First-principles data

- Sr3Pd2As3 (space group Cmcm, orthorhombic): HSE06 calculated band-gap energy 0.00 eV
- Ca2Pt4ZnSn3 (space group P-4m2): HISS mean density of states in a window of roughly ±0.4 eV centred on EF 0.404 states/eV per atom
- rocksalt LiI(110) surface, film 4.2 angstroms in thickness: MS-PBEl calculated band-gap energy 4.77 eV [experiment: bulk LiI (NaCl structure, Fm-3m): band gap 6.1 eV]
- MgNb2Rh3(110) surface (space group P4/mmm, tetragonal), film 6.2 angstroms in thickness: r2SCAN average nearest-neighbor distance 2.633 angstrom, distance between the top and bottom atomic planes of the slab 4.718 angstrom, closest atom–atom distance 2.569 angstrom
- HfTiMnRh(110) surface (space group P4mm, tetragonal), film 10.9 angstroms in thickness: vdW-DF2 magnetic moment per atom 0.19 μ_B/atom
- CaRh2GeP (space group I4mm): r2SCAN+D3(BJ) calculated band-gap energy 0.00 eV
- Ca4ZnAl (space group P4/mmm, tetragonal), Al(Ca)^{×} (4-fold site), simulation box of 24 atoms: r2SCAN mean radial displacement of the defect's first coordination shell (positive outward) -0.671 angstrom, largest displacement of a host atom 0.675 angstrom
- BaIrZnIn (space group R3m, rhombohedral), Cu(Zn), 1-in-8 replacement: r2SCAN substitution energy 0.59 eV
- La4Ge2As (space group I-42d, tetragonal), Al(Ge), 1-in-8 replacement: r2SCAN mean density of states in a window of roughly ±0.4 eV centred on EF 0.699 states/eV per atom
- ScPoBr (space group Pmmn, orthorhombic), isolated sheet, 1-layer: r2SCAN+D3(BJ) CBM depth below vacuum 4.41 eV
- HgCoC4N4Se4 (space group I-4), B substituting for C, 12.5% B: PBEsol total magnetization of the cell 7 μB, largest atomic spin magnetic moment 2.405 μB
- IrPd8(001) surface (space group I4/mmm, tetragonal), film 7.7 angstroms in thickness: PBEsol mean density of states in a window of roughly ±0.2 eV centred on EF 1.977 states/eV per atom
- ordered ZnSe0.125Te0.875 (space group P3m1, trigonal), V(Te)^{×} (site 4 of 7), simulation box of 48 atoms: PBEsol calculated widest band gap in the vicinity of the Fermi level 0.709 eV, calculated ε(lowest unoccupied) − ε(highest occupied) 0.709 eV
- ZrAgZn2 (space group Fm-3m, cubic), Mg(Zn), 1-in-16 replacement: r2SCAN+SOC substitution energy 0.46 eV
- LiSr2Fe2N3 (space group C2/c), neutral N vacancy (6-fold site), 32-atom cell: r2SCAN mean density of states in a window of roughly ±0.4 eV centred on EF 0.166 states/eV per atom, degree of spin polarisation around EF 11.90 %, total magnetization of the cell 0.969 μB, largest atomic spin magnetic moment 2.677 μB
- beta-Ta2N, Ge(Ta), dopant: Ge, 5.56%: r2SCAN mean density of states in a window of roughly ±0.4 eV centred on EF 0.332 states/eV per atom